{"compound": "a-In-Ga-O (cation ratio In:Ga = 1:1)", "system": "Ga atom (with a share of the trapped electrons; neighbours O at 1.88, 1.88 and 1.94 Å; nearest metal In at 2.67 Å; 1.5 Å from the defect) at an O vacancy (charge 0; the missing O was bonded to 1 In and 2 Ga; nearest metals Ga at 1.5 Å, In at 1.6 Å, Ga at 2.6 Å, Ga at 3.3 Å and In at 3.4 Å)", "method": "LAK ΔSCF on r2SCAN geometries", "remark": "not checked against measurements; a learned potential made the glass", "Ga 2p core-level shift (CLS) from the mean Ga binding energy in the pristine film [eV]": -0.24}
{"compound": "zincblende gallium phosphide", "space_group": "F4̄3m, #216", "system": "H–S defect pair (Hᵢ–S_P), charge 0, atom: Ga with 1 H at 1.62 Å and 3 P at 2.33 Å, 1.6 Å from the defect", "method": "HSE06 ΔSCF on r2SCAN geometries", "remark": "such values missed their lab check, which had only other elements; one k-point can split like atoms by about 0.3 eV", "Ga 2p binding energy shift with respect to the pristine bulk [eV]": -0.43}